Calculated properties

At the GGA-PBEsol level, spinel CdAl₂O₄ shows a longitudinal speed of sound in a polycrystal of 7.325 km/s, a transverse speed of sound in a polycrystal of 3.650 km/s and an elastic Debye temperature of 556.7 K.
At the r²SCAN level, a neutral missing Cd atom in Fr₂CdSe₂ (space group Ibam) (30-atom supercell) shows a mean outward shift of the defect site's first shell of neighbours of 0.121 Å and a largest shift of a host atom of 0.309 Å.
At the MACE-MPA-0 (machine-learned potential) level, a Zr-for-Hf substitution in Hf₂NiAl₃ (space group P6₃/mmc) (1/12 substitution) shows a substitution energy of -0.19 eV.
According to HSE06, Pb₈Se₃Te₄S (space group Pm) has an onset of strong absorption (10 per μm) of 1.712 eV, a reflectance at 589 nm of 53.48 %, a refractive index at 589 nm of 6.031, an extinction coefficient at 589 nm of 1.555, a refractive index at 193 nm of 0.984 and an extinction coefficient at 193 nm of 1.438.
At the r²SCAN+rVV10 level, a neutral missing Mn atom in MnTe₂ (space group Cmcm) (Te-rich limit, 24-atom supercell) shows a formation energy of 0.50 eV.
According to r²SCAN-L, the (010) surface of Ag2GaS3 (space group Cc) (17.9 Å film) has a density of states within about 0.2 eV of the Fermi level of 0.673 states/eV per atom.
According to rev-vdW-DF2, a Cl-for-Se substitution in TaW₃S₆Se₂ (space group Pmm2) (1/4 substitution) has a density of states within about 0.4 eV of the Fermi level of 0.176 states/eV per atom.
According to r²SCAN, Zr₂NiAl₈ (space group P4/mmm) has a density of states within about 0.4 eV of the Fermi level of 0.357 states/eV per atom.
At the GGA-PBEsol level, Pd₅Sn (space group C2/m) shows a volume of 15.3 Å³/atom.
At the r²SCAN+SOC level, a Ge-for-Ga substitution in Ca₃GaO (space group Pm3̄m) (1/8 substitution) (remark: doubtful) shows a density of states within about 0.4 eV of the Fermi level of 0.485 states/eV per atom.
According to r²SCAN, a neutral Al antisite on the Cu site in TaCuAl₂ (space group P4/mmm) (32-atom cell, μ_i = μ_i(pure element)) has a formation energy of 0.12 eV.
According to rVV10, an As-for-Se substitution (site 3 of 3) in In₄Se₃S (space group P6₃mc) (1/18 substitution) (remark: doubtful) has a net spin moment of the cell of 0.110 μB and a largest spin moment on one atom of 0.028 μB.
According to r²SCAN, a Sc-for-Hf substitution in HfCo₄Ga₃ (space group P4/mmm) (1/4 substitution) has a substitution energy of -0.01 eV.
According to r²SCAN, a (010)-oriented KMnCl₃ surface (space group P2₁/m) (7.8 Å slab) (remark: not the ground state) has an ionization potential of 6.05 eV.
At the r²SCAN level, Hf4Sb2AsP (space group P-3m1) shows a lattice constant a of 3.852 Å and a lattice constant c of 13.13 Å.
According to r²SCAN+D3(BJ), AgAlSiTe2Se2 (space group C2) (remark: doubtful) has a hole mass (harmonic mean over directions) of 0.990 m_e.
At the SevenNet-0 (machine-learned potential) level, a Si-for-C substitution in Sr₂IrAuC (space group P4/mmm) (1/6 substitution) shows a substitution energy of 1.33 eV.
According to HSE06, a P-for-Si substitution (site 2 of 5) in Ge₉Si₅ (space group Cm) (1/15 substitution) (remark: doubtful: it includes the strain energy of another functional's geometry) has a substitution energy of 0.81 eV.
At the MACE-MPA-0 (machine-learned potential) level, CsCaSbBr₆ (space group P312) shows a formation energy of -1.57 eV/atom.
According to OFR2, BaZn₂AsSb (space group P4/nmm) has a density of states within about 0.2 eV of the Fermi level of 0.251 states/eV per atom.
According to r²SCAN, a neutral missing Se atom in Pb₄S₂SeTe (space group P1̄) (32-atom supercell) has a calculated widest gap near the Fermi level of 0.582 eV and a calculated gap between filled and empty levels of 0.582 eV.
According to HSE06, a neutral In vacancy (5-fold site) in CaPd2In7 (space group I4/mmm) (30-atom cell) has a density of states within about 0.4 eV of the Fermi level of 0.351 states/eV per atom.
At the r²SCAN+SOC level, a (100)-oriented Mg₅In surface (space group Amm2) (8.1 Å slab) (remark: doubtful: it includes the strain energy of another functional's geometry) shows a surface energy of 0.73 J/m2.
At the r²SCAN level, the (10-11) surface of Co5Te6 (space group R-3) (16.2 Å film) shows a surface energy of 0.60 J/m2.
According to GGA-PBEsol, Pt substituting for Cr in K2LiCrF6 (space group Fm-3m) (1 in 4) (remark: doubtful: the moment doesn't fit the electron count, so bands are partly filled on this k-mesh) has a net spin moment of the cell of 9.002 μB and a largest spin moment on one atom of 2.784 μB.
According to r²SCAN, a neutral Zn vacancy (site 5 of 6) in Zn2STe (space group Cm) (36-atom cell) (remark: doubtful: the moment doesn't fit the electron count, so bands are partly filled on this k-mesh) has a net spin moment of the cell of 0.747 μB and a largest spin moment on one atom of 0.070 μB.
At the HSE06 level, TaNb₃O₁₀ (space group P1) shows a calculated widest gap near the Fermi level of 3.690 eV and a calculated gap between filled and empty levels of 3.690 eV.
According to vdW-DF3-opt1, Mg₃CdSe₄ (space group P4̄3m) (remark: doubtful: it includes the strain energy of another functional's geometry) has an energy of mixing from CdSe and MgSe in the F-43m structure of 0.355 meV/atom.
At the r²SCAN level, a (100)-oriented Au₇CuAl₂ surface (space group I4/mmm) (6.2 Å slab) shows a calculated band gap of 0.00 eV.
At the SG4 level, a Sn-for-Bi substitution in SrCuBi (space group P6̄m2) (1/8 substitution) (remark: doubtful) shows a density of states within about 0.4 eV of the Fermi level of 0.334 states/eV per atom.
According to HSE06, a S-for-Se substitution in a sheet of Si₂Se (1/16 substitution) has an ionization potential of 5.22 eV.
According to HSE06, a (112̄0)-oriented CdHg₃Te₄ surface (space group R3m) (9.2 Å slab) (remark: doubtful: the cells may differ in a second way, such as a distortion that only some of them made, so their differences needn't come from the stated change) has an ionization potential of 5.45 eV.